When monoclinic Cu3AsS2Se2 (No. 5) is calculated with HSE06 (remark: doubtful), the calculated minimum direct band gap is 0.787 eV.